crystal & space group & system & theory & remark & principal ¹⁷⁷Hf hyperfine value (smallest in size) [MHz] & principal ¹⁷⁷Hf hyperfine value (middle in size) [MHz] & principal ¹⁷⁷Hf hyperfine value (largest in size) [MHz] \\
\hline
m-HfO$_2$ & - & oxygen divacancy (V$_{O}$–V$_{O}$), charge -3, spin 1/2, on the O site with 4 Hf at a mean 2.20 Å and the O site with 4 Hf at a mean 2.20 Å, about Ci symmetry, nucleus: Hf with 6 O at 2.06 to 2.28 Å, 3.36 Å from the atom with the most spin, mean of 2 alike & HSE06 & hardly checked against measurements for such a metal; the orbital term is left out, and may be large; the isotropic part lacks core polarization & 30.7 & 35.1 & 40.5 \\
hafnon (HfSiO$_4$) & - & oxygen vacancy, charge +1, spin 1/2, about Cs symmetry, nucleus: Hf with 7 O at 2.06 to 2.22 Å, 3.12 Å from the atom with the most spin & HSE06 & this charge is never the stable one; the isotropic part lacks core polarization & -3.43 & -8.41 & -8.81 \\
ordered Hf$_{0.5}$Zr$_{0.5}$O$_2$ & Pc & fluorine–hydrogen complex (F$_{O}$–H$_{i}$), polar orthorhombic phase, Hf and Zr in alternate (001) planes, charge -1, spin 1/2, on the O site with 1 Hf and 2 Zr at a mean 2.11 Å, about C1 symmetry, nucleus: Hf with 7 O at 2.04 to 2.25 Å, 3.45 Å from the atom with the most spin & HSE06 & hardly checked against measurements for such a metal; this charge is never the stable one; the isotropic part lacks core polarization & 16.7 & 17.4 & 17.7 \\